Crystal; System; Functional; Remark; F 1s CLS vs. Ga-bonded F in gas-phase GaF3 [eV]; Initial-state part of BE(F 1s) − BE(1s of Ga-bonded F in GaF3 gas) [eV]; F 1s BE shift due to final-state effects, referenced to F bound to Ga in GaF3 vapor [eV]
α-cristobalite SiO2(101) with 4.9 single silanols per nm²; "F atom (bonded to Ga; accepting an H bond from O; one of 2 alike) of intact adsorbed GaF3, coverage 0.61 per nm²"; r2SCAN ΔSCF on r2SCAN+rVV10 geometries; not checked against measurements; -1.56; -0.70; -0.86